tetragonal ZrTa$_3$Nb$_4$ [P4/mmm, No. 123] / HSE03 / mean density of states in a window of roughly ±0.4 eV centred on E$_F$: 1.324 states/eV per atom
hexagonal CsRbY$_2$Se$_4$ (11$\bar{2}$0) [P$\bar{6}$m2, No. 187], 6.3 Å film / SevenNet-0 (machine-learned potential) / γ$_{surf}$: 0.49 J/m²